Within DFT-PBEsol, ZrV2O4 (zirconium vanadium oxide) (Imma) is found to have a magnetic moment per atom of 0.0 μ_B/atom.

Within hybrid DFT (HSE06), SrAu (R-3m) is found to have a C13 of 9.76 GPa, a C33 of 22.54 GPa, a C44 of 6.33 GPa, a Poisson's ratio from the Hill-averaged bulk and shear moduli of 0.341, a polycrystalline longitudinal elastic wave velocity v_l of 2.361 km s⁻¹ and a transverse sound velocity v_t of the polycrystalline aggregate of 1.161 km s⁻¹.

HfPbGe2O8 (Cmm2) was studied in DFT-PBEsol, where its hole eff. mass (directional harmonic avg.) equals 1.788 m0, its G_Hill equals 93.56 GPa, its E_VRH equals 241.9 GPa, its Poisson's ratio from the Hill-averaged bulk and shear moduli equals 0.293 and its polycrystalline longitudinal elastic wave velocity v_l equals 6.282 km s⁻¹.

Ga3AlN3Sb (Cm) (-2.4% biaxial strain parallel to (001)) was studied in DFT (r2SCAN), where its d_max from Sb to its first coordination shell equals 2.461 angstrom and its out-of-plane strain normal to (001) equals 2.986 %.